HSE06 on r2SCAN geometries predicts that a Zn atom (bonded to 4 O; 3.33 Å from the defect) at interstitial H (charge +1; as a hydroxyl; nearest metals In at 2.4 Å, In at 2.6 Å, Zn at 2.8 Å, Zn at 2.8 Å and Ga at 2.8 Å) in amorphous InGaZnO4 quenched at 270 K/ps (remark: such values missed their lab check; a learned potential made the glass; the sign means little, as η is near 1) has a quadrupole coupling C_Q of ⁶⁷Zn of -24.7 MHz.